Simulation summary

Crystal & Symmetry & System & Theory & Result \\
\hline
CdMgTe2 & P3m1 & - & PBEsol & E$_{form}$ -0.60 eV atom⁻¹ \\
ordered In0.25Ga0.25Al0.5N & #111 & tin substitutional on indium (Sn_In), 1/4 substitution & PBEsol & calculated largest E$_{g}$ near the Fermi energy 1.714 eV; calculated occupied-unoccupied gap 0.000 eV \\